We ran PBEsol on r2SCAN geometries on Co solute in ScAl in Pm-3m (rich limits set by the pure elements or spontaneous vacancies, ignoring other compounds) (remark: the same calculation in r2SCAN missed its lab check; may not be converged with the cell's size; this route is in doubt) and found that its equilibrium activation energy of diffusion by Sc vacancies, from its most stable site (Sc-rich) is 4.07 eV and its equilibrium activation energy of diffusion by Sc vacancies, from its most stable site (Al-rich) is 1.71 eV.